Relaxed structures from a DFT study of a regular Si-Si bond near the interface of SiO2 on Si0.5Ge0.5(001) strained to Si

They can include metastable forms and reference structures, such as a clean host or a free molecule. Learned potentials proposed many of the starting structures, and made any amorphous part.

A reaction's end (Ge44H9NO69Si89), relaxed in HSE06:
212
Lattice="10.8886 0 0 0 10.8886 0 0.5626 0.159 30.5215" pbc="T T T"
O 2.89 8.137 0.144
O 8.389 2.654 0.261
Si 4.43 4.135 0.623
Si 1.724 7.059 0.591
Si 3.958 9.3 0.627
Si 1.339 1.208 0.704
Si 9.164 9.088 0.742
Si 7.3 1.521 0.758
Si 9.464 3.759 0.846
Si 7.527 7.33 0.765
Si 2.832 5.379 1.869
Ge 5.642 8.208 1.941
Ge 5.734 2.773 2.045
Si 8.328 5.474 1.999
Ge 0.158 8.207 1.958
Si 2.821 10.846 2.004
Si 8.294 10.8 2.111
Ge 0.124 2.603 2.174
Ge 4.222 6.751 3.308
Ge 4.223 1.369 3.353
Si 1.552 4.065 3.384
Ge 9.724 6.775 3.425
Si 1.501 9.529 3.43
Si 7.03 4.141 3.468
Si 6.893 9.537 3.478
Ge 9.629 1.245 3.557
Si 2.886 8.157 4.74
Si 2.896 2.749 4.782
Si 8.328 2.748 4.848
Ge 0.184 5.375 4.84
Ge 5.565 5.415 4.827
Si 8.314 8.177 4.785
Ge 0.152 10.787 4.925
Ge 5.538 10.88 4.861
Ge 1.553 1.368 6.216
Ge 6.966 1.379 6.238
Si 4.195 4.07 6.229
Si 9.668 4.053 6.247
Ge 1.574 6.799 6.207
Ge 6.98 6.81 6.215
Si 4.158 9.496 6.212
Si 9.611 9.469 6.265
Ge 5.584 2.758 7.645
Si 2.87 5.405 7.634
Si 8.303 5.392 7.608
Ge 0.147 8.153 7.628
Ge 5.578 8.199 7.624
Si 2.841 10.838 7.617
Si 8.289 10.85 7.633
Ge 0.159 2.728 7.655
Ge 4.177 1.347 9.005
Si 1.543 4.07 9.044
Si 6.981 4.083 9.044
Ge 4.199 6.798 9.049
Ge 9.644 6.755 9.02
Si 1.504 9.517 9.03
Si 6.946 9.538 9.043
Ge 9.628 1.337 9.054
Si 2.879 2.734 10.432
Ge 11.026 5.374 10.441
Si 2.842 8.199 10.433
Si 8.293 8.159 10.382
Ge 5.548 10.882 10.436
Si 8.294 2.743 10.456
Ge 5.597 5.404 10.457
Ge 11.017 10.83 10.461
Ge 1.548 1.351 11.839
Ge 1.529 6.775 11.834
Si 9.588 9.471 11.803
Si 4.149 9.567 11.832
Ge 6.905 1.395 11.867
Si 4.208 4.062 11.851
Si 9.644 4.061 11.861
Ge 6.993 6.807 11.852
Ge 11.049 2.727 13.238
Si 2.897 5.404 13.236
Ge 10.948 8.113 13.202
Ge 5.557 8.235 13.17
Si 8.214 10.792 13.159
Si 8.323 5.404 13.265
Si 2.849 10.879 13.303
Ge 5.541 2.784 13.36
Ge 9.595 1.249 14.485
Si 1.447 9.447 14.549
Si 1.565 4.077 14.628
Ge 4.242 6.848 14.608
Si 6.884 9.527 14.635
Si 6.995 4.146 14.722
Ge 9.617 6.77 14.738
Ge 4.143 1.386 14.809
Si 10.907 10.712 15.846
Si 8.342 2.649 15.935
Si 2.781 8.158 15.964
Si 8.21 8.209 16.039
Ge 11.103 5.381 16.072
Ge 5.786 5.706 16.101
Ge 5.597 10.871 16.149
Si 2.979 2.989 16.191
O 1.036 0.814 16.658
Si 10.048 3.595 17.203
Si 4.193 4.591 17.325
Si 9.385 9.725 17.3
Si 7.29 1.152 17.391
Si 1.797 6.573 17.39
Si 3.987 9.572 17.356
Si 0.765 1.999 17.726
O 2.257 2.65 17.675
Ge 6.925 7.159 17.763
O 3.041 5.629 17.89
O 8.389 10.915 17.865
H 3.075 10.543 18.025
O 4.98 3.944 18.591
H 9.61 3.985 18.553
O 9.972 8.909 18.586
O 6.762 1.981 18.692
O 1.094 7.209 18.715
Si 5.369 8.561 18.909
O 11.194 1.294 19.106
Si 6.278 3.375 19.353
O 7.506 4.438 19.38
O 9.58 6.355 19.375
Si 10.578 7.644 19.409
Si 8.011 5.974 19.619
O 5.952 9.872 19.729
H 2.022 9.963 19.916
O 4.836 7.545 20.096
Si 10.832 1.519 20.674
H 2.392 8.54 20.67
O 5.78 3.099 20.849
N 2.076 9.49 20.811
O 10.88 8.154 20.887
O 9.24 1.43 20.993
O 0.573 2.945 21.063
O 7.801 6.253 21.214
Si 5.728 10.438 21.235
O 4.657 0.764 21.321
H 2.751 10.002 21.37
O 0.619 0.325 21.495
O 3.194 2.916 21.531
Si 4.677 2.338 21.739
Si 4.727 7.682 21.712
Si 11.159 9.587 21.716
O 1.726 5.114 21.844
O 7.114 10.951 21.819
O 9.505 9.846 21.938
Si 1.751 3.491 22.013
Si 8.684 0.322 22.067
O 3.2 7.33 22.095
O 5.08 9.216 22.096
O 5.66 6.677 22.531
Si 7.145 6.064 22.684
Si 2.421 6.143 22.867
O 7.051 4.511 23.14
O 0.834 9.221 23.198
O 5.197 2.55 23.256
O 1.382 3.009 23.505
O 8.805 0.925 23.558
O 3.517 5.255 23.648
O 7.894 6.908 23.837
O 1.404 6.773 23.932
Si 6.235 3.474 24.091
H 1.903 3.295 24.259
Si 0.731 8.172 24.399
O 10.112 7.842 24.814
O 7.217 2.506 24.918
Si 8.133 1.175 24.986
O 5.39 4.342 25.165
Si 3.969 5.093 25.178
Si 8.696 7.228 25.205
O 7.232 10.774 25.421
O 1.483 8.766 25.686
O 2.794 4.173 25.818
O 4.087 6.54 25.861
O 9.339 1.44 26.028
O 8.855 5.83 26.02
O 7.975 8.334 26.153
O 5.467 8.809 26.214
Si 6.915 9.531 26.414
H 2.93 10.672 26.483
O 0.807 2.649 26.657
Si 4.573 7.652 26.93
Si 2.206 9.479 26.933
Si 10.196 2.222 27.139
Si 2.075 3.535 27.115
O 9.426 3.613 27.489
Si 9.037 5.191 27.494
O 3.272 8.394 27.542
O 3.169 2.607 27.85
O 5.337 4.151 27.921
O 6.939 10.156 27.918
O 5.436 6.836 28.043
O 1.104 9.931 28.035
O 1.648 4.743 28.085
O 10.229 6.027 28.233
O 5.429 1.451 28.264
O 7.645 5.363 28.29
O 10.383 1.171 28.365
Si 4.619 2.822 28.524
Si 6.068 5.447 28.591
Si 6.196 0.219 28.995
Si 0.629 5.507 29.07
Si 11.05 10.749 29.06
O 9.943 9.738 29.691
O 1.466 6.686 29.789
O 5.134 10.209 29.827
H 7.791 7.249 29.858
O 7.283 0.896 29.972
O 4.458 3.137 30.104
O 10.954 4.454 30.144
O 5.817 5.364 30.197
H 2.506 2.27 30.252
O 0.995 0.316 30.362

A reaction's end (Ge44H9NO69Si89), relaxed in HSE06:
212
Lattice="10.8886 0 0 0 10.8886 0 0.5626 0.159 30.5215" pbc="T T T"
O 2.9 8.173 0.132
O 8.401 2.689 0.259
Si 4.438 4.165 0.613
Si 1.729 7.1 0.578
Si 3.969 9.334 0.621
Si 1.35 1.245 0.684
Si 9.18 9.114 0.747
Si 7.314 1.554 0.754
Si 7.54 7.363 0.768
Si 9.462 3.804 0.851
Si 2.844 5.417 1.852
Ge 5.658 8.25 1.935
Ge 5.751 2.814 2.036
Si 8.338 5.514 2.01
Ge 0.178 8.245 1.959
Si 2.838 10.888 1.989
Si 8.316 10.838 2.103
Ge 0.147 2.653 2.151
Ge 4.245 1.406 3.342
Ge 4.239 6.789 3.291
Si 1.574 4.106 3.373
Ge 9.749 6.813 3.424
Si 1.528 9.572 3.419
Ge 9.655 1.294 3.535
Si 7.045 4.178 3.466
Si 6.919 9.576 3.471
Si 2.918 8.203 4.728
Si 2.926 2.794 4.768
Si 8.361 2.792 4.836
Ge 0.217 5.42 4.834
Ge 5.588 5.464 4.814
Si 8.348 8.222 4.78
Ge 5.57 0.037 4.851
Ge 0.185 10.845 4.898
Ge 1.585 1.414 6.199
Ge 7.006 1.421 6.227
Si 4.229 4.116 6.214
Si 9.702 4.098 6.236
Ge 1.612 6.845 6.197
Ge 7.011 6.851 6.199
Si 4.196 9.539 6.2
Si 9.658 9.529 6.241
Ge 0.202 2.78 7.64
Ge 5.631 2.814 7.624
Si 8.342 5.442 7.593
Si 2.916 5.456 7.622
Ge 0.2 8.225 7.605
Ge 5.622 8.244 7.611
Si 2.88 10.888 7.596
Si 8.344 10.9 7.618
Ge 4.217 1.404 8.971
Ge 9.681 1.39 9.043
Si 1.586 4.126 9.025
Si 7.028 4.13 9.034
Ge 4.252 6.84 9.042
Ge 9.679 6.841 8.975
Si 1.571 9.563 9.027
Si 7.007 9.579 9.017
Si 2.937 2.795 10.409
Si 8.347 2.797 10.446
Ge 11.079 5.484 10.375
Si 8.334 8.204 10.384
Si 2.922 8.252 10.439
Ge 5.607 10.935 10.374
Ge 11.078 10.881 10.444
Ge 5.654 5.452 10.454
Ge 1.632 1.392 11.81
Ge 6.933 1.431 11.83
Si 4.262 4.115 11.847
Si 9.693 4.197 11.781
Ge 1.586 6.83 11.819
Si 9.648 9.524 11.781
Si 4.289 9.605 11.813
Ge 7.041 6.843 11.875
Ge 0.26 2.899 13.083
Si 8.248 10.833 13.118
Si 2.972 5.481 13.232
Ge 11.018 8.182 13.187
Ge 5.659 8.286 13.239
Si 3.001 10.929 13.246
Ge 5.601 2.826 13.346
Si 8.382 5.452 13.292
Ge 9.58 1.517 14.219
Si 1.598 9.519 14.462
Si 1.646 4.117 14.585
Si 7.03 4.167 14.745
Ge 9.696 6.84 14.738
Ge 4.265 6.929 14.666
Si 7.054 9.543 14.711
Ge 4.26 1.399 14.821
Si 10.974 0.093 15.349
Si 8.383 2.632 15.932
H 9.931 10.1 15.946
Ge 11.168 5.409 16.006
Si 2.754 8.215 16.047
Ge 5.804 5.72 16.127
Si 3.018 2.99 16.157
Si 8.384 8.228 16.191
Ge 5.706 10.854 16.179
O 0.821 0.965 16.514
Si 10.034 3.697 17.155
Si 4.197 4.591 17.337
Si 7.44 1.051 17.444
Si 1.758 6.566 17.449
Si 4.074 9.574 17.383
H 0.852 10.364 17.482
O 2.25 2.611 17.602
Si 0.71 2.095 17.676
Ge 7.025 7.076 17.809
Si 9.508 9.486 17.799
O 3.031 5.622 17.908
N 11.209 9.63 17.909
O 8.559 10.848 17.983
H 3.238 10.576 18.108
H 9.526 4.123 18.46
O 4.989 3.864 18.564
O 6.832 1.915 18.689
O 0.916 7.01 18.777
H 0.697 9.513 18.837
Si 5.407 8.463 18.922
O 11.219 1.394 19.078
O 9.406 8.466 19.113
Si 6.258 3.271 19.361
O 7.471 4.331 19.494
Si 7.981 5.85 19.732
Si 10.482 7.353 19.652
O 9.611 5.993 19.759
O 5.962 9.761 19.783
O 4.774 7.446 20.054
Si 10.881 1.182 20.633
O 5.735 2.964 20.838
O 9.288 1.075 20.968
O 11.043 7.963 21.049
O 0.635 10.634 21.085
O 4.603 0.667 21.336
O 7.613 6.283 21.259
Si 5.624 10.31 21.274
O 0.592 2.458 21.385
O 3.183 2.839 21.576
Si 4.534 7.579 21.655
Si 4.651 2.226 21.761
O 3.001 7.164 21.947
Si 10.911 9.35 21.878
O 7.012 10.807 21.911
O 1.539 4.862 21.966
Si 8.576 0.176 22.125
O 4.897 9.103 22.078
Si 1.737 3.248 22.182
O 9.344 9.642 22.16
O 5.456 6.608 22.546
Si 6.957 6.053 22.716
Si 2.288 6.01 22.826
O 6.949 4.486 23.135
O 5.194 2.446 23.271
O 0.801 9.178 23.277
O 8.758 0.924 23.537
O 3.435 5.206 23.632
O 1.545 2.784 23.71
O 1.319 6.685 23.919
O 7.676 6.898 23.895
Si 6.179 3.428 24.097
H 1.984 3.256 24.421
Si 0.652 8.059 24.435
O 9.994 7.757 24.692
O 7.205 2.512 24.936
Si 8.127 1.187 24.991
O 5.312 4.29 25.156
Si 3.925 5.101 25.153
Si 8.59 7.194 25.194
O 7.25 10.776 25.435
O 4.107 6.562 25.797
O 1.325 8.587 25.785
O 2.744 4.236 25.852
O 9.363 1.464 25.994
O 8.791 5.801 26.007
O 7.968 8.329 26.178
O 5.464 8.837 26.212
H 2.82 10.567 26.294
Si 6.917 9.537 26.428
O 0.805 2.679 26.708
Si 4.573 7.657 26.894
Si 2.146 9.415 26.903
Si 10.188 2.233 27.141
Si 2.079 3.56 27.154
O 9.398 3.611 27.494
Si 9.031 5.194 27.486
O 3.261 8.382 27.509
O 3.199 2.623 27.835
O 5.373 4.164 27.914
O 6.954 10.166 27.927
O 5.437 6.841 28.005
O 1.125 9.955 28.04
O 1.687 4.751 28.155
O 10.258 6.034 28.162
O 5.454 1.47 28.252
O 7.664 5.399 28.319
O 10.357 1.163 28.352
Si 4.646 2.841 28.515
Si 6.08 5.47 28.584
Si 6.214 0.241 28.995
Si 0.629 5.552 29.066
Si 11.053 10.762 29.057
O 9.96 9.741 29.689
O 1.448 6.749 29.778
O 5.143 10.239 29.82
H 7.814 7.278 29.861
O 7.299 0.922 29.971
O 4.48 3.159 30.095
O 10.919 4.528 30.142
H 2.515 2.292 30.216
O 5.81 5.405 30.186
O 0.991 0.354 30.354
